[DFT-LDA] La₃Ni₇Cu₂(100) surface [#12], t_film = 8.2 Å: density of states within about 0.2 eV of the Fermi level = 0.696 states/eV per atom